Simulation summary

1. the reaction Rh(acac)(cod)* → Rh(CH3C(O)CHC(CH2)O)(cod)* + H* on Rh(100), acac: acetylacetonate, cod: 1,5-cyclooctadiene: rev-vdW-DF2 breaking C-H bond distance at the TS 1.48 Å, TS imaginary mode frequency with a frozen slab (absolute value) 636 cm^-1, net Bader charge of the adsorbate at the transition state -0.50 e, E_ZPE(TS) − E_ZPE(IS) -0.18 eV
2. conversion of adsorbed CH₃CH(CH₃)OH to adsorbed CH₃C(CH₃)OH plus adsorbed hydrogen on Ru(0001) covered beforehand by 1.3 hfac per nm², 1.59 nm² cell, hfac: hexafluoroacetylacetonate: rev-vdW-DF2 breaking C-H bond distance at the TS 1.53 Å, TS imaginary mode frequency with a frozen slab (absolute value) 810 cm^-1, net Bader charge of the adsorbate at the transition state 0.05 e, E_ZPE(TS) − E_ZPE(IS) -0.17 eV
3. conversion of adsorbed CH₃CH₂OH to adsorbed CH₂CH₂OH plus adsorbed hydrogen on Ir(111) covered beforehand by 1.9 hfac per nm², 1.61 nm² cell, hfac: hexafluoroacetylacetonate: rev-vdW-DF2 breaking C-H bond distance at the TS 1.51 Å, TS imaginary mode frequency with a frozen slab (absolute value) 798 cm^-1, net Bader charge of the adsorbate at the transition state 0.24 e, E_ZPE(TS) − E_ZPE(IS) -0.13 eV
4. CH₃CH(CH₃)NCH* → CH₃C(CH₃)NCH* + H* on the Al-terminated NiAl(100) surface: rev-vdW-DF2 breaking C-H bond distance at the TS 1.57 Å, TS imaginary mode frequency with a frozen slab (absolute value) 600 cm^-1, net Bader charge of the adsorbate at the transition state -2.12 e, E_ZPE(TS) − E_ZPE(IS) -0.15 eV
5. the reaction CH3CH2OH* → CH3CHOH* + H* on Mo(110) precovered with 10.7 CO per nm², 1.12 nm² cell: rev-vdW-DF2 breaking C-H bond distance at the TS 1.50 Å, TS imaginary mode frequency with a frozen slab (absolute value) 962 cm^-1, net Bader charge of the adsorbate at the transition state -0.18 e, E_ZPE(TS) − E_ZPE(IS) -0.18 eV